DFT results

1. CaO2 in I4/mmm, gap: own, wavelength: 589, thickness: 500: r2SCAN with independent particles and r2SCANh's gap, at 589 nm refractive index at 589 nm, if that lies below the direct gap 1.81, birefringence at 589 nm, if that lies below the direct gap 0.167